{"formula": "W (110), bare", "case": "reaction MoCl5 → MoCl4* + Cl* at a full inhibitor layer of butyl(dimethylamino)dimethylsilane (bound by SiMe2(nBu)(NMe2) → SiC8H20N* + ½ H2; 2.0 per nm²), less one molecule per cell,, cell footprint 1.48 nm², gas pressure set to 10 Pa", "xc": "transition-state theory on rev-vdW-DF2//r2SCAN+rVV10", "remark": "not checked against measurements; from a constrained structure, not a true saddle; other bonds change too; with estimated vibrations", "log10 of the back-reaction rate constant in s⁻¹ at 400 °C": 8.4}
{"formula": "bare Mo(110)", "case": "reaction [C6H5N]H* + Mo(NMe2)4 → [C6H5N]Mo(NMe2)3* + HNMe2 (Mo(NMe2)4 = tetrakis(dimethylamido)molybdenum) at a full inhibitor layer of aniline (bound by aniline → C6H6N* + ½ H2; 2.6 per nm²), less one molecule per cell,, 1.54 nm² cell, gas at 10 Pa", "xc": "transition-state theory on optB88-vdW//r2SCAN+rVV10", "remark": "not checked against measurements; an unconfirmed saddle; with estimated vibrations", "log10 of the back-reaction rate constant in s⁻¹ at 250 °C": 9.5, "lg of the reactive collision probability at the surface at 250 °C": -1.8}
{"formula": "amorphous Al₂O₃ film surface with an areal OH density of 7.2/nm²", "case": "reaction OH* + HCOOH → O2CH* + H2O, cell footprint 1.11 nm², gas pressure set to 10 Pa", "xc": "transition-state theory on HSE06-D3(BJ)//r2SCAN+rVV10", "remark": "r2SCAN+rVV10 missed its lab check on sticking probabilities; one patch of a glass that a learned potential made; the slab has a lower form; with estimated vibrations", "log10 of the back-reaction rate constant in s⁻¹ at 250 °C": 12.0, "lg of the reactive collision probability at the surface at 250 °C": -0.3}
{"formula": "amorphous Si3N4 with 4.3 NH2 and 4.3 NH per nm²", "case": "reaction N-H* + Hf(NMe2)4 → N-Hf(NMe2)3* + HNMe2 (Hf(NMe2)4 = tetrakis(dimethylamido)hafnium), 1.16 nm² cell, gas at 10 Pa", "xc": "transition-state theory on rev-vdW-DF2//r2SCAN+rVV10", "remark": "this method missed its lab check on sticking probabilities; crowded by its periodic images; includes a surface proton's move; its edge-sharing tetrahedra may be unusually reactive; one patch of a glass that a learned potential made; the slab has a lower form", "log10 of the back-reaction rate constant in s⁻¹ at 250 °C": 12.9}
{"formula": "amorphous HfO2 with 6.7 OH per nm²", "case": "reaction Hf(NEtMe)4 → HfC12H32N4(H)* (in which the surface's O-H bond parts, with what it took from the surface in brackets; Hf(NEtMe)4 = tetrakis(ethylmethylamido)hafnium) at a full inhibitor layer of (dimethylamino)trimethylsilane (bound by SiMe3(NMe2) + H* → SiC3H9* + C2H7N; 2.5 per nm²), 1.19 nm² cell, gas at 10 Pa", "xc": "transition-state theory on optB88-vdW//r2SCAN+rVV10", "remark": "not checked against measurements; a product has no bond to the surface, and might desorb; an unconfirmed saddle; one patch of a glass that a learned potential made; with estimated vibrations", "log10 of the back-reaction rate constant in s⁻¹ at 250 °C": 12.9}
{"formula": "Ru (0001), bare", "case": "reaction HfCp(NMe2)3 → C11H22HfN3* + H* (by C-H scission; HfCp(NMe2)3 = (cyclopentadienyl)tris(dimethylamido)hafnium) at a full inhibitor layer of methanesulfonic acid (bound by MeSO3H → CH3SO3* + ½ H2; 5.7 per nm²), cell footprint 1.57 nm², gas pressure set to 10 Pa", "xc": "transition-state theory on rev-vdW-DF2//r2SCAN+rVV10", "remark": "not checked against measurements; a higher saddle may lie on the way; a product has no bond to the surface, and might desorb; an inhibitor lifts off the surface, over an unknown barrier; includes a rearrangement of the surface; the inhibitors move aside, over an unknown barrier; with estimated vibrations", "log10 of the back-reaction rate constant in s⁻¹ at 250 °C": 0.7}
{"formula": "bare TiN(100) surface", "case": "reaction InCp → In* + C5H5* (InCp = (cyclopentadienyl)indium), cell footprint 1.16 nm², gas pressure set to 10 Pa", "xc": "transition-state theory on r2SCAN+rVV10", "remark": "this method missed its lab check on sticking probabilities; a lower path may exist", "log10 of the back-reaction rate constant in s⁻¹ at 250 °C": 4.0}
{"formula": "Cu (111), bare", "case": "reaction [C5H7O2]* + HfCpCl3 → Cl* + [C5H7O2]Hf(C5H5)Cl2* (HfCpCl3 = trichloro(cyclopentadienyl)hafnium) at a full inhibitor layer of acetylacetone (enol) (bound by Hacac → C5H7O2* + ½ H2; 2.7 per nm²), cell footprint 1.48 nm², gas pressure set to 10 Pa", "xc": "transition-state theory on optB88-vdW//r2SCAN+rVV10", "remark": "not checked against measurements; a product has no bond to the surface, and might desorb; from a constrained structure, not a true saddle; the top may be a constrained point on the way into the layer; with estimated vibrations", "log10 of the back-reaction rate constant in s⁻¹ at 250 °C": -7.5}